DFT results

monoclinic MoO6V2 (No. 14) was studied in r²SCAN+U, where its G-modulus equals 117 GPa and its elastic modulus equals 301 GPa.

Within r2SCAN meta-GGA, trigonal BiPt5Y2 (No. 164) is found to have a G-modulus of 27 GPa and an elastic modulus of 76 GPa.